- MgIn3 (Pm-3m), r2SCAN structure: GGA-PBEsol ballistic conductance per area (across the (001) plane) 0.789 ×10¹⁵ S/m², ballistic conductance per area (across the (110) plane) 0.805 ×10¹⁵ S/m², ballistic conductance per area (across the (111) plane) 0.791 ×10¹⁵ S/m²
- Pb₂Y (Cmcm, orthorhombic), relaxed using the r2SCAN functional, c the shortest axis and b the longest: r²SCAN ballistic conductance per area (across the (001) plane) 0.594 ×10¹⁵ S/m², ballistic conductance per area (across the (100) plane) 0.466 ×10¹⁵ S/m², ballistic conductance per area (across the (010) plane) 0.401 ×10¹⁵ S/m², ballistic conductance per area (across the (110) plane) 0.463 ×10¹⁵ S/m², ballistic conductance per area (across the (101) plane) 0.516 ×10¹⁵ S/m², ballistic conductance per area (across the (011) plane) 0.588 ×10¹⁵ S/m²